DFT results

At the DFT (r2SCAN) level, orthorhombic Ag₂HgSnS₂Se₂ (Fmm2, #42) (remark: doubtful: the gap is so narrow that the bands may be crossed or inverted) shows a computed bandgap of 0.0 eV. According to MACE-MPA-0 (machine-learned potential), rhombohedral CuNbO₃ (R3̄, #148) has a ΔEf of -1.9 eV atom⁻¹. According to DFT (r2SCAN), body-centered cubic strontium (-0.75% biaxial strain in the (111) plane) has a cell parameter a of 4.791 angstrom, a ρ of 2.647 g/cc, a ⟨dNN⟩ of 4.140 angstrom, a d_min(Sr–first shell) of 4.140 angstrom, a first-shell Sr bond distance (max.) of 4.175 angstrom and an ε⊥ (normal to the (111) plane) of 0.182 %. In experiments on unstrained Sr (γ, bcc, Im-3m), the density is 2.52 g/cm³ (high-temperature phase, actual measurement temperature unclear). In experiments on unstrained Sr (γ, cI2, Im-3m), a = 4.85 Å. At the DFT-PBEsol level, tetragonal YScTe (P4/nmm, #129) (remark: without LO-TO splitting) shows a highest optical phonon frequency at Γ of 272 cm⁻¹. At the DFT (r2SCAN) level, tetragonal La₄Pd₅In (P4/mmm, #123) shows an atomic volume of 23 Å³/atom. According to r2SCAN-L, tetragonal CaFe₂C₂ (I4/mmm, #139) (at 2 GPa) has an atomic volume of 12 Å³/atom. At the DFT (r2SCAN) level, orthorhombic ordered Hf₁.₅Zr₀.₅Sb₂O (Amm2, #38) shows a ΔEf of -1.2 eV atom⁻¹. According to hybrid DFT (HSE06), tetragonal MgY₂Ag (P4mm, #99) (remark: doubtful: it includes the strain energy of another functional's geometry) has a ΔEf of -0.1 eV atom⁻¹. According to TPSS, hexagonal Sc₃IrCu₂Al₃ (P6̄2m, #189) has an electronic DOS in a window of about ±0.2 eV centered on the Fermi energy of 0.904 states/eV per atom. At the optB88-vdW level, tetragonal Ca₃YPt₄ (I4/mmm, #139) (+1.5% uniaxial strain along [001]) shows an electronic DOS in a window of about ±0.2 eV centered on the Fermi energy of 0.311 states/eV per atom. According to hybrid DFT (HSE06), cubic BePb₃S₄ (P4̄3m, #215) (remark: doubtful) has a computed direct band gap of 1.371 eV. According to SevenNet-0 (machine-learned potential), tetragonal Gd₂Pt₅Si₂ (P4/mmm, #123) has a G_VRH of 37.71 GPa, a Hill-averaged Young's modulus of 105.0 GPa, a single-crystal elastic constant C11 of 197.9 GPa, a single-crystal elastic constant C12 of 128.6 GPa, a single-crystal elastic constant C13 of 146.4 GPa and a single-crystal elastic constant C33 of 233.6 GPa. According to DFT (r2SCAN), scrutinyite (plumbic oxide) (-0.8% uniaxial strain along [100]) has a first-shell Pb bond distance (max.) of 2.237 angstrom and a strain averaged over the two transverse directions of 0.369 %. According to PBEsol+D3(BJ), a nanosheet of AgSbGa₂S₅ (+2% biaxial strain in its plane) (remark: doubtful: the k-mesh, or the interpolation on it, may be too coarse) has an electron work function of 4.0 eV. At the PET-OMat-S (machine-learned potential) level, trigonal ordered Sr₀.₅Ca₀.₅AuPb (P3̄m1, #164) (remark: without LO-TO splitting) shows a highest optical phonon frequency at Γ of 172 cm⁻¹. According to MACE-MPA-0 (machine-learned potential), CrFeIr2 (Pmmm) (remark: without LO-TO splitting) has a highest optical phonon frequency at Γ of 229 cm⁻¹. At the DFT-PBEsol level, orthorhombic Ba₂CuO₃ (Immm, #71) (-1.6% biaxial strain in the (001) plane) shows an atomic volume of 16 Å³/atom. At the DFT (r2SCAN) level, trigonal CrVZrN₃ (P3m1, #156) shows an electronic DOS in a window of about ±0.2 eV centered on the Fermi energy of 0.398 states/eV per atom, a spin polarisation of the electronic states near the Fermi level of 47.69 % and a largest local spin magnetic moment μ_spin of 2.559 μ_B. At the r2SCAN+D4 level, monoclinic C₁₂H₆N₂O₂S (P2₁/c, #14) (at 2 GPa) shows a hole effective mass (harmonic mean over directions) of 2.055 m_e. According to DFT (r2SCAN), K4NaLiB2P4 (Cm) has a d_min(B–first shell) of 1.765 angstrom and a first-shell B bond distance (max.) of 1.769 angstrom. According to SCAN, monoclinic Mg₂SnZnO₄ (P2/m, #10) has an effective mass of electrons of 0.48 m_e. At the vdW-DF2 level, PbTiAs2O8 (C2/m) (+1.5% biaxial strain in the (010) plane) shows a computed direct band gap of 2.434 eV. According to hybrid DFT (HSE06), orthorhombic BiInO₃ (bismuth indate) (Pna2₁, #33) (+0.8% uniaxial strain along [010]) has a computed direct band gap of 4.265 eV. At the HSE06+D3 level, monoclinic C₄H₁₂Br₄CuN₂ (C2/c, #15) (at 6 GPa) shows a first-shell N bond distance (max.) of 1.031 angstrom and a relative volume change of -20.87 %. At the DFT-PBEsol level, Cs2KCrF6 (Fm-3m) shows a bulk modulus K of 39 GPa. At the DFT (r2SCAN) level, orthorhombic Ba₂SrY₃Ag₃Sn₃ (Imm2, #44) (-1% biaxial strain in the (100) plane) shows an atomic volume of 29 Å³/atom. At the EAM (force field) level, orthorhombic Ta₈Ni₃Pt (Ibam, #72) shows an atomic volume of 16 Å³/atom. According to DFT-PBEsol, monoclinic RbAuH₂S₂ (Pm, #6) has an effective mass of electrons of 0.23 m_e. At the AK13 level, rhombohedral ordered Hg₀.₂₅Mg₀.₇₅S₀.₅Te₀.₅ (R3m, #160) shows a hole effective mass (harmonic mean over directions) of 0.424 m_e. At the hybrid DFT (HSE06) level, trigonal Sc₆Sn₂S (P3̄m1, #164) shows a computed bandgap of 0.0 eV. According to SevenNet-l3i5 (machine-learned potential), LaPdInGa2 (Imm2) (+4.5% biaxial strain in the (100) plane) has an E(ε) − E(0) of 20.72 meV atom⁻¹ and a half-trace of the in-plane stress tensor (compression negative) of 3.254 GPa. According to SCAN, Ba5Ga5Sn (P-6m2) has an electronic DOS in a window of about ±0.4 eV centered on the Fermi energy of 0.377 states/eV per atom.